At the PBEsol level, a random distribution of Ru on the Ta sublattice of cubic tantalum metal (#229) (3.0 defects per 100 lattice sites) shows a closest Ru···Ru contact of 2.91 angstrom, a closest Ru···Ta contact of 2.73 angstrom and a closest Ta···Ta contact of 2.77 angstrom.